When tetragonal WTiS in P4/nmm (non-spin-polarized) is calculated with vdW-DF3-opt2, the formation energy is -0.91 eV per atom.

When monoclinic Sr₇BaSi₄Se₆ in P2₁/m is calculated with r2SCAN meta-GGA, the formation energy is -1.69 eV per atom.

When trigonal Zr₈CuN₈S₅ in P3m1 is calculated with r2SCAN meta-GGA, the formation energy is -1.81 eV per atom.

When tetragonal Be₁₃C₅N₂ in P4/mmm is calculated with r2SCAN meta-GGA, the formation energy is -0.47 eV per atom.

We ran r2SCAN meta-GGA on tetragonal ZrHf₁₆Mg₁₅N₃₂ in P4̄m2 and found that its formation energy is -1.69 eV per atom.

When monoclinic Ti₂ZrPb₃O₁₂ in P2/c is calculated with r2SCAN+rVV10, the formation energy is -2.26 eV per atom.

When tetragonal Zn₃Li₂K₂S₅ in I4̄ is calculated with r2SCAN meta-GGA, the formation energy is -1.23 eV per atom.

We ran r2SCAN meta-GGA on orthorhombic Fe₂LuSiC in Cmcm and found that its formation energy is -0.45 eV per atom.

We ran r2SCAN meta-GGA on Rb2TiSi3O9 in P63/m and found that its formation energy is -2.97 eV per atom.

When tetragonal NbTh₂AcO₈ in I4̄2m is calculated with r2SCAN meta-GGA, the formation energy is -3.71 eV per atom.

We ran r2SCAN meta-GGA on trigonal B₃S₄Br in P3₁21 and found that its formation energy is -0.52 eV per atom.

We ran r2SCAN+U on CsBiWO6 in Imma and found that its formation energy is -1.80 eV per atom.

When trigonal Hf₂RbN₃ in P3̄m1 is calculated with DFT (PBEsol), the formation energy is -1.43 eV per atom.

We ran r2SCAN+rVV10 on cubic magnesium selenide (MgSe) in Pa3̄ and found that its formation energy is -1.35 eV per atom. Experimentally, MgSe (phase not stated) has a formation enthalpy of -65.2 kcal/mol (298 K).

When orthorhombic ZrHf₂Sc₂Si₃ in Cmcm is calculated with r2SCAN meta-GGA, the formation energy is -0.80 eV per atom.

When Li2Zn3SnS6 in P-421m is calculated with r2SCAN meta-GGA, the formation energy is -1.01 eV per atom.

When trigonal Mg₁₁Al₂O₂(NH)₂(CN₂)₉Cl₂ in P3̄m1 is calculated with r2SCAN+rVV10, the formation energy is -1.06 eV per atom.

We ran r2SCAN meta-GGA on tetragonal Ru₂Sc₃BaGe in I4/mmm and found that its formation energy is -0.43 eV per atom.

When orthorhombic CuYO₂ in Pmmn is calculated with r2SCAN+U, the formation energy is -2.53 eV per atom.

We ran r2SCAN meta-GGA on trigonal AlBe₂Ir₃ in P3̄m1 and found that its formation energy is -0.73 eV per atom.

We ran r2SCAN meta-GGA on Pr2Y3Pt2Bi in I-42m and found that its formation energy is -0.99 eV per atom.

We ran r2SCAN meta-GGA on tetragonal W₂Ta₈Th₅Ba₁₀N₃₀ in I4/m and found that its formation energy is -1.50 eV per atom.

When HgBeO2 in P-1 is calculated with r2SCAN+rVV10, the formation energy is -1.64 eV per atom.

We ran HSE06 hybrid DFT on monoclinic magnesium gallate (MgGa₂O₄) in P2/c and found that its formation energy is -2.25 eV per atom.